Calculated properties

At the PBE+D3(BJ) level, an aluminum substitutional on tin in PtSn2Se6 (P-3m1, #164) (1 of 8 replaced) (remark: doubtful) shows an energy of substitution of -0.98 eV. At the r2SCAN+D4 level, a 2D sheet of Al6TeSe3S2 (remark: doubtful) shows an electron affinity χ of 3.78 eV. At the r2SCAN meta-GGA level, a (110) slab of zinc-blende gallium antimonide (17.3-Å-thick slab) shows an electron affinity χ of 3.97 eV. In experiments on it, the electron affinity is 4.06 eV (single crystal, (110) face, photoelectric threshold minus gap). At the GGA-PBE level, MoTaN2 (P-6m2, #187) shows an electronic DOS in a window of about ±0.4 eV centered on the Fermi energy of 0.428 states/eV per atom.